Computed values

| formula | symmetry | case | theory | remark | result |
|---|---|---|---|---|---|
| the reaction CH2CHCH2* → CH2CHCH* + H* on Co/Si-terminated CoSi(100) | - | - | harmonic transition-state theory on RPBE//rev-vdW-DF2 | the barrier may be too low, as DFT didn't follow the whole path | log₁₀ of the forward rate constant kf (s⁻¹) at 200 °C 1.4; log₁₀ of the forward rate constant kf (s⁻¹) at 300 °C 3.6; log₁₀ of the forward rate constant kf (s⁻¹) at 400 °C 5.2; common logarithm of the rate constant of the back reaction in s⁻¹ per site, at 300 °C and unit coverages 8.0 |
| α-cristobalite SiO2(101) surface with 4.9 single silanol groups per nm² | - | band of the C-O stretch of CO bonded to Mo (the lower in wavenumber of 2 such; 4 modes per cell) at the reacting site after the step Mo(CO)6 → Mo(CO)5* + CO, simulation cell of 1.6 nm² | r2SCAN+rVV10 | the product may have lower forms | average bond length for the stretching mode 1.150 angstrom; axial component of the bond's Cartesian interatomic force constant 99.8 eV/Å² |
| free-standing (001) slab of polar orthorhombic (Pca21) HfO2 with 6 cation layers | - | c as the polar axis, biaxial strain of -3%, OH⁻/H⁺ adsorbed on the positive/negative polar surfaces, 1 each per 25 Å² | LDA on r2SCAN+rVV10 geometries | not checked against measurements; sensitive to the arrangement of H | vacuum level difference between the polar faces (positive minus negative) -0.58 eV |
| orthorhombic nickel silicide (NiSi) | Pnma, #62 | unsupported (001) film with a thickness of 0.84 nm, made, conduction along [010] at 300 K, partitioned by atomic-sphere projection weights, slab of 12 atomic layers cleaved to leave Si 0.59 Å above the underlying Ni plane on each face, ordered array of 5.9 O adatoms per nm² on the upper face | r2SCAN meta-GGA | - | fraction of the ballistic conductance carried by the adsorbed O atoms 2.0 %; ballistic conductance projected onto layer 1 from the top (Si), normalised to the total 1.8 %; ballistic conductance projected onto layer 2 from the top (Ni), normalised to the total 10.1 %; ballistic conductance projected onto layer 3 from the top (Ni), normalised to the total 9.4 %; ballistic conductance projected onto layer 4 from the top (Si), normalised to the total 2.3 %; ballistic conductance projected onto layer 5 from the top (Si), normalised to the total 3.0 % |
| otherwise H-terminated Si(110) | - | band of the bend of GeH bonded to two Ge and two Si (2 modes per cell) at the reacting site after the step GeH3* → GeH* + H2(g) (at two bonded surface atoms (Ge-GeH3 and Ge-H)), simulation cell of 1.3 nm² | DFT (PBEsol) | the product may have lower forms | harmonic band position averaged over modes with intensities as weights 537 cm-1 |
| the gas-phase ligand exchange MoCl4 + AlH3 → MoHCl3 + AlH2Cl | - | - | CCSD(T)//ωB97X-D3(BJ) | not checked against measurements | enthalpy of reaction at 298 K -63.1 kJ mol⁻¹ |
| beta-Ga2O3 | C2/m | Mg on Ga's site, on the 4i site with 6 O neighbours at a mean 2.00 Å, in the growth that favours it most, with chemical potentials relative to the elements of -5.22 eV for Mg and -3.57 eV for Ga | r2SCAN with HSE06 band edges | not checked against measurements | formation energy (charge +1, Fermi level at VBM) 2.26 eV; formation energy (charge -1, Fermi level at VBM) 3.20 eV; formation energy ΔEf with the Fermi level at the center of the bandgap 1.10 eV |
| otherwise clean GaAs(001)-β2(2×4) surface | - | reaction H* + H* → H2(g) (recombinative desorption) at a threefold atom at the trench's edge and the dimer atom that it bears (Ga-H and As-H), surface supercell of 2.55 nm² | transition-state theory on HSE06-D3(BJ)//r2SCAN+rVV10 | r2SCAN+rVV10 missed its lab check on barriers; a higher saddle may lie on the way | log10 of the rate constant in s⁻¹ at 400 °C 1.4; log10 of the rate constant in s⁻¹ at 550 °C 3.6; log10 of the rate constant in s⁻¹ at 700 °C 5.1 |